DFT results

monoclinic Cs4MgS3 (space group P2_1, #4) by HSE06 => theoretical minimum direct band gap 3.40 eV, theoretical band gap with SOC 3.35 eV
GeS (space group Pmn21) by HSE06 => theoretical band-gap energy 1.21 eV [measured: GeS (orthorhombic, Pnma): band gap = 1.8 eV]